DFT results

According to scalar-relativistic r2SCAN, an isolated neutral Ir–Hg atom pair (energetically lowest electronic state obtained) has an energy of the next electron configuration found above the lowest (1.4 Å apart) of 0.48 eV, an energy of the next electron configuration found above the lowest (1.5 Å apart) of 0.27 eV, an energy of the next electron configuration found above the lowest (1.6 Å apart) of 0.06 eV, an energy of the next electron configuration found above the lowest (1.8 Å apart) of 0.16 eV, an energy of the next electron configuration found above the lowest (2 Å apart) of 0.23 eV and an energy of the next electron configuration found above the lowest (2.2 Å apart) of 0.14 eV.

According to scalar-relativistic r2SCAN, an isolated neutral Na–Hf atom pair (energetically lowest electronic state obtained) has an energy of the next electron configuration found above the lowest (0.3 Å apart) of 0.24 eV, an energy of the next electron configuration found above the lowest (0.35 Å apart) of 0.44 eV, an energy of the next electron configuration found above the lowest (0.4 Å apart) of 0.34 eV, an energy of the next electron configuration found above the lowest (0.45 Å apart) of 0.28 eV, an energy of the next electron configuration found above the lowest (0.5 Å apart) of 0.27 eV and an energy of the next electron configuration found above the lowest (0.6 Å apart) of 0.48 eV.

At the scalar-relativistic r2SCAN level, an isolated neutral Y–Pb atom pair (energetically lowest electronic state obtained) shows an energy of the next electron configuration found above the lowest (1 Å apart) of 0.76 eV, an energy of the next electron configuration found above the lowest (1.1 Å apart) of 0.74 eV, an energy of the next electron configuration found above the lowest (1.2 Å apart) of 0.76 eV, an energy of the next electron configuration found above the lowest (1.3 Å apart) of 0.76 eV, an energy of the next electron configuration found above the lowest (1.4 Å apart) of 0.31 eV and an energy of the next electron configuration found above the lowest (1.5 Å apart) of 0.11 eV.

At the scalar-relativistic r2SCAN level, an isolated neutral Cr–Kr atom pair (energetically lowest electronic state obtained) shows an energy of the next electron configuration found above the lowest (0.7 Å apart) of 0.26 eV, an energy of the next electron configuration found above the lowest (0.8 Å apart) of 0.16 eV, an energy of the next electron configuration found above the lowest (0.9 Å apart) of 0.31 eV, an energy of the next electron configuration found above the lowest (1 Å apart) of 0.10 eV, an energy of the next electron configuration found above the lowest (1.1 Å apart) of 0.16 eV and an energy of the next electron configuration found above the lowest (1.2 Å apart) of 0.99 eV.

According to scalar-relativistic r2SCAN, an isolated pair of neutral In and La atoms (lowest electronic state found) has an energy of the next electron configuration found above the lowest (2 Å apart) of 0.39 eV, an energy of the next electron configuration found above the lowest (2.2 Å apart) of 0.17 eV, an energy of the next electron configuration found above the lowest (2.4 Å apart) of 0.09 eV, an energy of the next electron configuration found above the lowest (2.6 Å apart) of 0.16 eV and an energy of the next electron configuration found above the lowest (2.8 Å apart) of 0.18 eV.

According to scalar-relativistic r2SCAN, an isolated neutral Ag–Lu atom pair (energetically lowest electronic state obtained) has an energy of the next electron configuration found above the lowest (0.4 Å apart) of 0.18 eV, an energy of the next electron configuration found above the lowest (0.45 Å apart) of 0.05 eV, an energy of the next electron configuration found above the lowest (0.5 Å apart) of 0.38 eV, an energy of the next electron configuration found above the lowest (0.6 Å apart) of 0.29 eV, an energy of the next electron configuration found above the lowest (0.7 Å apart) of 0.27 eV and an energy of the next electron configuration found above the lowest (0.8 Å apart) of 0.52 eV.

According to scalar-relativistic r2SCAN, an isolated pair of neutral Sn and Lu atoms (lowest electronic state found) has an energy of the next electron configuration found above the lowest (0.4 Å apart) of 0.06 eV, an energy of the next electron configuration found above the lowest (0.45 Å apart) of 0.38 eV, an energy of the next electron configuration found above the lowest (0.5 Å apart) of 0.25 eV, an energy of the next electron configuration found above the lowest (0.6 Å apart) of 0.02 eV, an energy of the next electron configuration found above the lowest (0.7 Å apart) of 0.26 eV and an energy of the next electron configuration found above the lowest (0.8 Å apart) of 0.28 eV.

At the scalar-relativistic r2SCAN level, an isolated neutral Ge–Mo atom pair (energetically lowest electronic state obtained) shows an energy of the next electron configuration found above the lowest (1.3 Å apart) of 0.01 eV, an energy of the next electron configuration found above the lowest (1.4 Å apart) of 0.82 eV, an energy of the next electron configuration found above the lowest (1.8 Å apart) of 0.21 eV, an energy of the next electron configuration found above the lowest (2 Å apart) of 0.27 eV and an energy of the next electron configuration found above the lowest (2.2 Å apart) of 0.12 eV.

At the scalar-relativistic r2SCAN level, an isolated neutral Cr–Au atom pair (energetically lowest electronic state obtained) shows an energy of the next electron configuration found above the lowest (0.7 Å apart) of 0.98 eV, an energy of the next electron configuration found above the lowest (0.8 Å apart) of 0.17 eV, an energy of the next electron configuration found above the lowest (0.9 Å apart) of 0.13 eV, an energy of the next electron configuration found above the lowest (1 Å apart) of 0.98 eV, an energy of the next electron configuration found above the lowest (1.1 Å apart) of 0.55 eV and an energy of the next electron configuration found above the lowest (1.2 Å apart) of 0.03 eV.

According to scalar-relativistic r2SCAN, an isolated neutral Sc–Sb atom pair (energetically lowest electronic state obtained) has an energy of the next electron configuration found above the lowest (1 Å apart) of 0.93 eV, an energy of the next electron configuration found above the lowest (1.1 Å apart) of 0.85 eV, an energy of the next electron configuration found above the lowest (1.2 Å apart) of 0.43 eV, an energy of the next electron configuration found above the lowest (1.3 Å apart) of 0.47 eV, an energy of the next electron configuration found above the lowest (1.4 Å apart) of 0.51 eV and an energy of the next electron configuration found above the lowest (1.5 Å apart) of 0.40 eV.

According to scalar-relativistic r2SCAN, an isolated pair of neutral P and Re atoms (lowest electronic state found) has an energy of the next electron configuration found above the lowest (1.8 Å apart) of 0.73 eV and an energy of the next electron configuration found above the lowest (2 Å apart) of 0.26 eV.

At the scalar-relativistic r2SCAN level, an isolated neutral Ge–Y atom pair (energetically lowest electronic state obtained) shows an energy of the next electron configuration found above the lowest (0.3 Å apart) of 0.76 eV, an energy of the next electron configuration found above the lowest (0.35 Å apart) of 0.67 eV, an energy of the next electron configuration found above the lowest (0.4 Å apart) of 0.28 eV, an energy of the next electron configuration found above the lowest (0.6 Å apart) of 0.05 eV, an energy of the next electron configuration found above the lowest (0.7 Å apart) of 0.37 eV and an energy of the next electron configuration found above the lowest (0.8 Å apart) of 0.18 eV.

According to scalar-relativistic r2SCAN, an isolated neutral F–La atom pair (energetically lowest electronic state obtained) has an energy of the next electron configuration found above the lowest (1.6 Å apart) of 0.10 eV.

According to scalar-relativistic r2SCAN, an isolated neutral Be–Zr atom pair (energetically lowest electronic state obtained) has an energy of the next electron configuration found above the lowest (0.4 Å apart) of 0.20 eV, an energy of the next electron configuration found above the lowest (0.45 Å apart) of 0.37 eV, an energy of the next electron configuration found above the lowest (0.5 Å apart) of 0.93 eV, an energy of the next electron configuration found above the lowest (1.5 Å apart) of 0.58 eV, an energy of the next electron configuration found above the lowest (1.6 Å apart) of 0.27 eV and an energy of the next electron configuration found above the lowest (1.8 Å apart) of 0.17 eV.

According to scalar-relativistic r2SCAN, an isolated neutral Sc–Y atom pair (energetically lowest electronic state obtained) has an energy of the next electron configuration found above the lowest (2 Å apart) of 0.07 eV, an energy of the next electron configuration found above the lowest (2.2 Å apart) of 0.05 eV and an energy of the next electron configuration found above the lowest (2.4 Å apart) of 0.02 eV.

According to scalar-relativistic r2SCAN, an isolated pair of neutral O and Tl atoms (lowest electronic state found) has an energy of the next electron configuration found above the lowest (0.2 Å apart) of 0.05 eV, an energy of the next electron configuration found above the lowest (0.25 Å apart) of 0.03 eV, an energy of the next electron configuration found above the lowest (0.3 Å apart) of 0.05 eV, an energy of the next electron configuration found above the lowest (0.35 Å apart) of 0.20 eV, an energy of the next electron configuration found above the lowest (0.7 Å apart) of 0.25 eV and an energy of the next electron configuration found above the lowest (0.8 Å apart) of 0.38 eV.

At the scalar-relativistic r2SCAN level, an isolated neutral Ca–Cu atom pair (energetically lowest electronic state obtained) shows an energy of the next electron configuration found above the lowest (1.2 Å apart) of 0.49 eV, an energy of the next electron configuration found above the lowest (1.3 Å apart) of 0.34 eV, an energy of the next electron configuration found above the lowest (1.4 Å apart) of 0.19 eV, an energy of the next electron configuration found above the lowest (1.5 Å apart) of 0.03 eV, an energy of the next electron configuration found above the lowest (1.6 Å apart) of 0.13 eV and an energy of the next electron configuration found above the lowest (1.8 Å apart) of 0.45 eV.

At the scalar-relativistic r2SCAN level, an isolated neutral Ga–Zr atom pair (energetically lowest electronic state obtained) shows an energy of the next electron configuration found above the lowest (2.4 Å apart) of 0.65 eV.

At the scalar-relativistic r2SCAN level, an isolated neutral Na–Hg atom pair (energetically lowest electronic state obtained) shows an energy of the next electron configuration found above the lowest (1.5 Å apart) of 0.15 eV, an energy of the next electron configuration found above the lowest (1.6 Å apart) of 0.21 eV, an energy of the next electron configuration found above the lowest (1.8 Å apart) of 0.34 eV, an energy of the next electron configuration found above the lowest (2 Å apart) of 0.48 eV, an energy of the next electron configuration found above the lowest (2.2 Å apart) of 0.65 eV and an energy of the next electron configuration found above the lowest (2.4 Å apart) of 0.81 eV.

At the scalar-relativistic r2SCAN level, an isolated neutral Ag–La atom pair (energetically lowest electronic state obtained) shows an energy of the next electron configuration found above the lowest (1.5 Å apart) of 0.66 eV, an energy of the next electron configuration found above the lowest (1.6 Å apart) of 0.48 eV, an energy of the next electron configuration found above the lowest (1.8 Å apart) of 0.20 eV, an energy of the next electron configuration found above the lowest (2 Å apart) of 0.03 eV, an energy of the next electron configuration found above the lowest (2.2 Å apart) of 0.03 eV and an energy of the next electron configuration found above the lowest (2.4 Å apart) of 0.07 eV.

According to scalar-relativistic r2SCAN, an isolated neutral La–Hf atom pair (energetically lowest electronic state obtained) has an energy of the next electron configuration found above the lowest (2.4 Å apart) of 0.22 eV.

At the scalar-relativistic r2SCAN level, an isolated neutral Sn–Ta atom pair (energetically lowest electronic state obtained) shows an energy of the next electron configuration found above the lowest (2.2 Å apart) of 0.04 eV and an energy of the next electron configuration found above the lowest (2.4 Å apart) of 0.05 eV.

At the scalar-relativistic r2SCAN level, an isolated neutral K–W atom pair (energetically lowest electronic state obtained) shows an energy of the next electron configuration found above the lowest (2 Å apart) of 0.74 eV and an energy of the next electron configuration found above the lowest (2.8 Å apart) of 0.96 eV.

At the scalar-relativistic r2SCAN level, an isolated neutral Li–S atom pair (energetically lowest electronic state obtained) shows an energy of the next electron configuration found above the lowest (1.5 Å apart) of 0.62 eV and an energy of the next electron configuration found above the lowest (1.6 Å apart) of 0.22 eV.